Calculated properties

Sn_3 on Ru(0001) with 1 ML of H in fcc hollows, lowest form found, unreacted with the surface | r2SCAN+rVV10 (remark: this method missed its lab check) | E_bind per atom, free-atom reference (positive = stable) 3.63 eV
Si2H6* → SiH3SiH2* + H* on Si-terminated PtSi(011) (b < a < c) with 6.3 Cl nm⁻² preadsorbed, 1.58 nm² cell | r2SCAN+rVV10//rev-vdW-DF2 (remark: the same calculation in rev-vdW-DF2 missed its lab check on clean surfaces' barriers; the clean surface was searched harder than the layer; it binds differently on the clean surface) | transition-state energy relative to that on the clean surface, both referenced to the gas phase 0.42 eV